Calculated properties

tetragonal Rh₂Zn₂Si (space group P4/mbm) / r2SCAN meta-GGA / ρ × λ (worst axis) 20.2 ×10⁻¹⁶ Ω m²
monoclinic Ca₃Pt₇Si₄ (space group C2/m) / r2SCAN meta-GGA / elastic tensor component C44 64.1 GPa / elastic tensor component C55 64.3 GPa / elastic tensor component C66 74.0 GPa / elastic tensor component C15 -1.3 GPa / elastic tensor component C25 11.0 GPa / elastic tensor component C35 19.8 GPa
tetragonal NaCdPS₄ (space group I4̄) / r2SCAN+rVV10 shifted to the HSE06 gap / n∞ 2.05 / ε∞ 4.21 / real refractive index (589 nm) 2.12 / long-wavelength refractive-index anisotropy 0.096 / optical birefringence at 589 nm 0.102 / Abbe number Vd 20
tetragonal Sr₂AgZn₄In₃ (space group P4̄m2) / r2SCAN meta-GGA / interband imaginary permittivity ε″ at 3 eV 10 / interband imaginary permittivity ε″ at 5 eV 4.4